Crystal & Space group & Case & Functional & Remark & Result \\
\hline
Ti2CuAl & Amm2 & - & rev-vdW-DF2 & doubtful: it includes the strain energy of another functional's geometry & formation energy per atom -0.2 eV per atom \\
intermetallic Ta$_{5}$Zr & Cmmm & - & LDA & - & electronic density of states near the Fermi level (within about 0.2 eV) 1.534 states/eV per atom \\
MgFeF6 & R-3 & +2.4% biaxial strain in the (0001) plane & r2SCAN & doubtful: two programs disagree under PBEsol & unit cell dimension a 5.150 angstrom; length of lattice vector c 13.07 angstrom; crystal density 3.220 g/cm³; average nearest-neighbor distance 1.852 angstrom \\
Na$_{4}$Be$_{4}$As$_{3}$P & I4mm & - & AM05 & - & ε$_{∞}$ (isotropic average) 8.177; long-wavelength refractive index n$_{∞}$ averaged over polarisation directions 2.860 \\
intermetallic MnNi$_{2}$Ga & Fm$\bar{3}$m & - & HSE06 & doubtful & minimum optical phonon frequency ω$_{min}$ at the Γ point (imaginary modes negative) 194.9 cm-1 \\
Si$_{5}$CGe$_{4}$ & I$\bar{4}$m2 & [110], [001] shear strain component = +3.6% & HSE06 & - & strain energy per atom 6.353 meV per atom; shear stress τ 3.018 GPa \\
LaTeSe2O & P4/nmm & - & HSE06 & - & V/N 24 A^3/atom \\
scandium rhodium aluminum silicide Sc$_{3}$RhAl$_{3}$Si$_{2}$ & P$\bar{6}$2m & - & vdW-DF2 & - & formation energy per atom -0.8 eV per atom \\